Computed values

- C12H19NO2 [Cc]: r²SCAN+rVV10 ΔHf -0.26 eV per atom
- Sc5Mg2NiPd2 [P4/mbm]: r2SCAN Im ε_inter at ħω = 3 eV 9.2, Im ε_inter at ħω = 5 eV 8.6